Computed values

The (11$\bar{2}$0) facet of TaCrC$_{2}$ [#187] (7.2 Å film) was studied in PW91 (remark: doubtful), where its E$_{vac}$ − E$_{F}$ equals 3.63 eV.

Within r2SCAN+rVV10, a (110) film of MnNi$_{2}$Si (about 8 Å thick, with Fe for the outermost Mn) is found to have a density of states N(E) averaged over approximately E$_{F}$ ± 0.2 eV of 0.637 states/eV per atom, a DOS spin polarization near E$_{F}$ of -39.73 % and a highest spin magnetic moment among all atomic sites of 3.669 Bohr magnetons.